RhCo5Ni2(100) surface [Pmmn], slab thickness = 4.0 Å; PBEsol; surface energy: 2.40 J/m²
ScZrCu4Ga2 [P-6m2], V_Cu⁰ center (next to 4 Cu, 3 Ga, 3 Sc and 1 Zr), supercell of 32 atoms; r²SCAN; average outward displacement of the defect's nearest neighbors: -0.030 Å; largest displacement of a host atom: 0.251 Å
scheelite-type scandium vanadate [I41/a], Te_V center, 1 of 4 replaced; PBEsol; substitutional energy: 5.95 eV
ScInAl2N4(11-20) surface [P3m1], slab thickness = 5.0 Å; PBEsol; surface energy: 1.67 J/m²
W3MoS5Te3 [Pm], V_S⁰ center (site 1 of 5), supercell of 24 atoms; LDA; computed HOMO-LUMO gap: 0.000 eV
FeCoNi3(11-20) surface [R3m], slab thickness = 8.6 Å; r²SCAN; surface energy: 2.44 J/m²
PdNi4Cu4 [I4/mmm]; PBEsol; lowest optical-branch frequency at the BZ center (negative for an imaginary mode): 141.1 cm-1
SrHOBr(11-20) surface [P63mc], slab thickness = 4.1 Å; r2SCAN+D3(BJ); IP: 6.44 eV
TiMo3Te8 [Pmm2], Ti_Mo⁰ center (site 2 of 3), supercell of 24 atoms; r2SCAN+rVV10+SOC; density of states N(E) averaged over approximately EF ± 0.4 eV: 0.657 states/eV per atom
Al7P3As4 [R3m], V_As⁰ center (site 4 of 4), 42-atom supercell, referenced to the pure elements; r²SCAN; defect formation energy: 4.42 eV
Ti3NbRu3Co [Amm2], V_Ru⁰ center (next to 2 Co, 2 Nb, 4 Ru and 6 Ti), 32-atom supercell, referenced to the pure elements; SOGGA (remark: doubtful: it includes the strain energy of another functional's geometry); defect formation energy: 2.53 eV
B3 aluminum antimonide, Hg_Al center, 1 of 27 replaced; r²SCAN; lattice parameter a: 6.188 Å; average distance from the impurity site to the 4 nearest atoms: 2.773 Å; ΔV_atom/V_atom: 0.489 %